DFT results

Crystal	Symmetry	Method	Formation enthalpy [eV/atom]
Sb$_3$TeI$_4$Cl$_3$	P3m1	vdW-DF3-opt2	-0.52
Nd$_5$SiTe$_5$	C2/m	r2SCAN	-1.60
Ni$_4$Si	Cmmm	r2SCAN	-0.32
ScFeCo$_2$	Fm-3m	r2SCAN	-0.19